- neptunium(III) chloride (NpCl₃) (No. 176), (0001) slab, 10.5 Å film: r2SCAN meta-GGA (remark: doubtful: it includes the strain energy of another functional's geometry) surface formation energy 0.29 J m-2
- cesium zinc arsenide (CsZnAs) (No. 187), (112̄0) slab, 8.4 Å film: r2SCAN meta-GGA surface formation energy 0.33 J m-2
- full-Heusler TiNi₂Sn(110), 8.5 Å film: WC (remark: doubtful: it includes the strain energy of another functional's geometry) surface formation energy 1.78 J m-2
- intermetallic Pt₃Ag₂(101) (No. 139), 8.3 Å film: r²SCAN+SOC (remark: doubtful: it includes the strain energy of another functional's geometry) surface formation energy 1.54 J m-2
- intermetallic SrMgPdAg(112̄0) (No. 160), 9.2 Å film: r2SCAN meta-GGA surface formation energy 0.83 J m-2
- LiBi₃O₄At₂(110) (No. 38), 7.9 Å film: HSE06 hybrid DFT surface formation energy 0.40 J m-2
- intermetallic Ba₃Ag₄Sn₂(010) (No. 12), 9.6 Å film: DFT-LDA (remark: doubtful: it includes the strain energy of another functional's geometry) surface formation energy 0.86 J m-2
- D019 Ti3Sn (P63/mmc), (10-10) surface, 15.2 Å film: r2SCAN meta-GGA surface formation energy 1.66 J m-2